MnP-type PtGe (Pnma), (010) slab, film thickness 3.7 Å | DFT-PBE (remark: doubtful: it includes the strain energy of another functional's geometry) | surface energy σ: 0.6 J m-2